First-principles data

Calculations on gaseous RuCp(SiH3)(CO)2 with PBE0-D3(BJ) yield a dipole moment of 4.20 D, a HOMO energy of -6.84 eV, a computed HOMO-LUMO gap of 5.96 eV, a zero-point energy of 335.8 kJ/mol, a standard entropy at 298 K of 450 J/(mol K) and a harmonic wavenumber of the strongest infrared band of 2073 cm-1. Calculations on an ordered monolayer of the thiol C4H10S (R-SH → RS* + ½ H2, R = butyl) on bare Ni(111) surface (5.5 molecules per nm², 2 per cell) with optB88-vdW on rev-vdW-DF2 geometries (remark: not checked against measurements; noisy by about 0.05 eV) yield a work function of the uncoated surface of 5.38 eV. With r²SCAN-D4//ωB97X-D3(BJ), we obtain for the gas-phase dissociation Y(OMe)2 → Y(OMe) + OCH3 (remark: not checked against measurements) a bond dissociation energy at 0 K of 4.62 eV. Calculations on the CH3O* adlayer on Ni–Si-terminated NiSi(010) (cell axes b < a < c) (1.16 nm² cell) with r²SCAN+rVV10//rev-vdW-DF2 (remark: not checked against measurements; the surface itself rearranges) yield a mean formation energy per adsorbate (8.7 per nm², against CH4(g), H2O(g) and H2(g)) of 0.07 eV and a mean formation energy per adsorbate (9.5 per nm², against CH4(g), H2O(g) and H2(g)) of 0.24 eV. Calculations on Pt2MgCa2 in Immm with LAK (remark: not checked against measurements) yield a ballistic conductance per area (across the (111) plane) of 0.540 ×10¹⁵ S/m² and a ballistic conductance per area (mean over all planes) of 0.508 ×10¹⁵ S/m². Calculations on a Ga atom (bonded to 4 O; 3.77 Å from the defect) at an O vacancy (charge 0; the missing O was bonded to 1 In, 1 Ga and 2 Zn; nearest metals In at 1.5 Å, Ga at 1.8 Å, Zn at 2.2 Å, Zn at 2.7 Å and Ga at 3.5 Å) in a-InGaZnO4 model prepared by cooling at 3 K/ps with DFT-r2SCAN (remark: such values missed their lab check; a learned potential made the glass; includes a lasting rearrangement of the glass) yield a quadrupole coupling C_Q of ⁷¹Ga of 15.8 MHz and a field-gradient asymmetry η of 0.16. Calculations on the gas-phase reaction MoCl5(PH3) → MoCl5 + PH3 with r²SCAN-D4//PBE0-D3(BJ) (remark: this method missed its lab check) yield a bond dissociation enthalpy at 298 K of 56.6 kJ/mol. With DD-PBE0 + transition-state theory with r²SCAN prefactors, we obtain for oxygen vacancy in amorphous In–Zn–O (In:Zn = 1:3) (153-atom sample no. 3) (remark: a learned potential made the glass; not checked against measurements; the highest saddle's energy is only estimated) a log10 of the defect's diffusivity in cm²/s (charge +2, at 100 °C) of -23.7, a log10 of the defect's diffusivity in cm²/s (charge +2, at 200 °C) of -19.0, a log10 of the defect's diffusivity in cm²/s (charge +2, at 300 °C) of -15.9 and a log10 of the defect's diffusivity in cm²/s (charge +2, at 400 °C) of -13.7.